Simulation summary

Q: What does r²SCAN+rVV10 give for Si/Ru(0001) (single adatom)?
A: The minimum adatom–Ru distance in the ground-state adsorption geometry is 2.34 Å, the height above the topmost atom of the clean surface at the most stable adsorption site is 1.67 Å, the Bader charge at the preferred adsorption site is 0.58 e and the magnitude of the Hirshfeld atomic spin population N↑ − N↓ of the adatom at the minimum-energy site is 0.00 μB.